| crystal | system | functional | remark | E(neutral) − E(anion) at the anion's equilibrium geometry [eV] |
|---|---|---|---|---|
| gaseous SePhCl | name: chloro(phenyl)selenium | ωB97M-V//ωB97X-D3(BJ) | not checked against measurements; spin-contaminated | 3.17 |
| gaseous CoI(CO)3 | name: tricarbonyliodocobalt | CCSD(T)//ωB97X-D3(BJ) | not checked against measurements; spin-contaminated; probably a little low, as the bonds to iodine come out too short | 2.73 |
| gaseous Cr(C6H6)(CO)3 | name: (benzene)tricarbonylchromium | r²SCAN-D4//ωB97X-D3(BJ) | not checked against measurements; the double hybrid and the other functionals disagree; the ion is at best metastable | 1.14 |